DFT results

formula & case & method & remark & ¹¹⁵In nuclear quadrupole coupling constant (C_Q) [MHz] \\
\hline
InGaZnO4 quenched into the amorphous state at 270 K ps⁻¹ & In atom (bonded to 6 O; 3.64 Å from the defect) at an O vacancy (charge +2; the missing O was bonded to 1 In and 2 Ga; nearest metals Ga at 2.1 Å, In at 2.2 Å, Ga at 2.4 Å, Zn at 3.0 Å and Ga at 3.0 Å) & HSE06 on r²SCAN geometries & such values missed their lab check, which had only other elements; a learned potential made the glass; includes a lasting rearrangement of the glass & 199 \\